Computed values

Within PET-MAD-S 1.6+D3(BJ) (machine-learned potential), In2Ga2S3Se [P3m1] (at 1.5 GPa) (remark: without LO-TO splitting) is found to have a top zone-centre optical mode of 339 1/cm.